At the r2SCAN+rVV10 level, a sheet of PbSnS2 (P21/c) (1 layer) shows an enthalpy of formation of -0.52 eV per atom.